Calculated properties

Compound, System, Theory, Remark, Result
a-InGaZnO (In:Ga:Zn = 2:1:3), "O atom (neighbours Ga at 1.93 Å (which has 4 O), Zn at 1.97 Å (4 O), Ga at 2.01 Å (5 O), Zn at 2.19 Å (5 O)), non-defective cell, melt-quench realization 2, spectrum broadened by 1 eV, photon energies calibrated using the experimental ZnO peak", r2SCAN with half a core hole, such values missed their lab check; a learned potential made the glass, "oxygen K-edge XAS onset (0.25 Mb cross-section threshold) 532.85 eV; O K-edge XAS intensity-weighted average energy (IWAE, 528–548 eV) 538.87 eV; location of the 1st of 2 maxima in the O K-edge absorption cross-section 535.0 eV; O K-edge absorption peak energy (2nd of 2 peaks) 539.3 eV"
amorphous Ga-Zn oxide (Ga:Zn = 1:1), "O atom (neighbours Ga at 1.81 Å (which has 4 O), Zn at 1.87 Å (4 O), Zn at 2.07 Å (5 O); 2.63 Å from the defect) at an O vacancy (charge +2; the missing O was bonded to 2 Ga and 2 Zn; nearest metals Ga at 2.2 Å, Zn at 2.4 Å, Zn at 2.5 Å, Ga at 2.6 Å and Ga at 3.2 Å), 1 eV broadening, energy scale calibrated to ZnO's measured peak", r2SCAN with a full core hole, such values missed their lab check; a learned potential made the glass, "oxygen K-edge XAS onset (0.25 Mb cross-section threshold) 531.56 eV; O K-edge XAS intensity-weighted average energy (IWAE, 528–548 eV) 538.60 eV; location of the 1st of 3 maxima in the O K-edge absorption cross-section 534.9 eV; O K-edge absorption peak energy (2nd of 3 peaks) 541.5 eV; O K-edge absorption peak energy (3rd of 3 peaks) 546.1 eV"